Calculated properties

La2O3(0001) (hexagonal, hydroxylated, 10.0 OH/nm²), surface O atom (bonded to 2 H and 2 La; donating an H bond to O; 0.2 Å below the adsorbate-free surface's top heavy atom) beside reacted Cl2 (split into 2 × Cl (on La)), coverage 0.83 per nm² / r2SCAN+rVV10 (remark: one of several forms of this termination; the surface is metastable, as it has a lower form; other products may be lower) / shortest O–H bond length: 0.97 Å / d_max(O–H): 1.00 Å / shortest O–La bond length: 2.67 Å / d_max(O–La): 2.84 Å / H···acceptor distance of the hydrogen bond donated to O: 1.64 Å